DFT results

Compound; Space group; Theory; Cell volume per atom [Å³/atom]
chalcopyrite Ga2AsP; -; r2SCAN; 21.4
P1 Ru1 Zr4; P4/mcc; r2SCAN; 19.5